Simulation summary

CTa2 [P-3m1], point defect O_i, p(H2O) = p(H2) = 1 bar, assuming no compound formation
functional: r2SCAN
remark: not checked against measurements
log10 of the oxygen solubility (atoms per host atom) at 100 °C: -3.2
log10 of the oxygen solubility (atoms per host atom) at 400 °C: -2.9
log10 of the oxygen solubility (atoms per host atom) at 800 °C: -2.5